Simulation summary

HfTe3 [P2_1/m] by vdW-DF3-opt2 → cell volume per atom 28.6 Å3/atom
Zr4AlC2 [Cmcm], fluorine interstitial by r²SCAN → binding energy of a single interstitial F atom 3.67 eV, effective volume of one added fluorine atom 7.2 Å^3, total magnetic moment of the cell with one extra F atom relative to the pristine cell 0.00 μB
CoRh2O4 [Fd-3m], neutral oxygen monovacancy by r²SCAN with the RPA's correction → RPA-corrected oxygen vacancy formation energy 3.51 eV
IrB2 [Pmmn], dilute W dopant by r²SCAN → ΔH_sol(W on Ir site) -1.00 eV, solution energy of W on the Ir site at saturation 0.27 eV, relaxation volume of W on the Ir site 0.4 Å^3